[OFR2] V3Rh5 [No. 38]: density of states within about 0.4 eV of the Fermi level = 1.008 states/eV per atom
[HSE06] ordered Ba0.25Sr0.75S [No. 194]: density = 3.804 g/cm³, mean distance to the nearest neighbour = 3.070 Å, lattice constant a = 8.453 Å, lattice constant c = 7.456 Å, mean distance from Ba to its 6 nearest neighbours = 3.071 Å, mean distance from Sr to its 6 nearest neighbours = 3.071 Å
[r2SCAN] PtAg3 [Pm-3m], Au substituting for Pt, 1 in 8: substitution energy = -0.3 eV
[r²SCAN+rVV10] Rb2TlInO4 [P2/m], neutral In vacancy, 32-atom cell: net spin moment of the cell = 3 μB, largest spin moment on one atom = 0.262 μB